First-principles data

tetragonal rutile SnO₂, Al_Sn–Nb_Sn center, in its lowest form at each charge
functional: HSEsol
remark: the supercell may bias an open shell's anisotropy; not checked against measurements
P_min (q = +1, E_F at VBM), lowest principal value of the elastic dipole tensor P_ij (P > 0 for expansion): -17.3 eV
P_2 (principal elastic dipole components ordered P_1 ≤ P_2 ≤ P_3, positive = expansive), q = +1, E_F = E_VBM: -17.0 eV
most positive principal value of the elastic dipole tensor for charge state +1, Fermi level pinned at the VBM (positive for an expansive defect): -4.5 eV